Calculated properties

Q: What does r²SCAN give for B2 ScRh (Pm-3m)?
A: The B_0 is 151 GPa.

Q: What does r²SCAN give for Y3RhGa3Sn2 (P-62m, no. 189)?
A: The B_0 is 75 GPa.

Q: What does r²SCAN+rVV10 give for Li4Ba3Bi4 (Immm, no. 71)?
A: The B_0 is 32 GPa.

Q: What does r²SCAN give for Ca2PtAu (Amm2, no. 38)?
A: The B_0 is 62 GPa.